crystal & space group & expt. & functional & bulk modulus K [GPa] \\
\hline
Zn3BeO4 & Pmn21 & - & r²SCAN+rVV10 & 169 \\
NaYbAlH2F4 & P321, #150 & - & r²SCAN & 54 \\
ScAg2In & Fm-3m & - & r²SCAN & 96 \\
TlNb3O8 & Immm, #71 & - & r²SCAN & 72 \\
Hg(UO2)2(SeO4)3 & P-1 & - & r²SCAN+rVV10 & 29 \\
Hg8Ir8O27 & P-4m2, #115 & - & r²SCAN & 177 \\
MnPdGe & P-62m, #189 & - & r²SCAN & 114 \\
Ba15BiCu8W8O48 & P1, #1 & - & r²SCAN+U & 120 \\
pyrite-type RhSe2 & Pa-3 & - & r²SCAN+rVV10 & 130 \\
ZnO & Immm, #71 & ZnO (wurtzite, P63mc): bulk modulus 144 GPa (Voigt average from measured single-crystal stiffnesses) & r²SCAN & 161 \\
Ga2HfSe2S2 & P-3m1, #164 & - & r²SCAN & 25 \\
MnW4(NO)(N3)23 & P1, #1 & - & r²SCAN+rVV10 & 15 \\
Cs2NiC2 & P-3m1 & - & r²SCAN+rVV10 & 35 \\
Ca8Hf3GeO16 & P2_1/m, #11 & - & r²SCAN & 116 \\
Be2GeCN4 & I-4 & - & r²SCAN & 256 \\
tetragonal PdBi2 & - & - & r²SCAN+rVV10 & 62 \\